DFT results

1. beta-Ga2O3 [C2/m], Be on Ga's site, charge 0, spin 1/2, on the Ga site with 4 O at a mean 1.84 Å, about Cs symmetry, nucleus: Ga with 4 O at 1.83 to 1.88 Å, 4.38 Å from the atom with the most spin: DD-PBE0 on HSE06 geometries quadrupole coupling eQVzz/h of ⁶⁹Ga 18.0 MHz, net spin on the atom (in its Voronoi cell) 0.000 electrons
2. gallium nitride (GaN), silver at the gallium position (Ag_Ga), charge -1, spin 1/2, about C3v symmetry, nucleus: Ga with 4 N at 1.92 to 1.96 Å, 1.92 Å from the atom with the most spin, mean of 3 alike: HSE quadrupole coupling eQVzz/h of ⁶⁹Ga 9.01 MHz, field-gradient asymmetry η 0.49, net spin on the atom (in its Voronoi cell) -0.002 electrons, net s spin on the atom (in its PAW sphere) -0.003 electrons, net p spin on the atom (in its PAW sphere) -0.005 electrons, net d spin on the atom (in its PAW sphere) 0.005 electrons
3. θ-alumina, pair made of a vacancy on the oxygen sublattice and gallium at the aluminum position (V_O–Ga_Al), charge +1, spin 1/2, on the Al site with 4 O at a mean 1.77 Å and the O site with 3 Al at a mean 1.83 Å, about Cs symmetry, nucleus: Ga with 3 O at 1.83 to 1.87 Å, part of the defect and with the most spin: HSE (remark: this charge is never the stable one) quadrupole coupling eQVzz/h of ⁶⁹Ga 16.1 MHz, field-gradient asymmetry η 0.79, net spin on the atom (in its Voronoi cell) 0.484 electrons, net s spin on the atom (in its PAW sphere) 0.119 electrons, net p spin on the atom (in its PAW sphere) 0.135 electrons, net d spin on the atom (in its PAW sphere) 0.008 electrons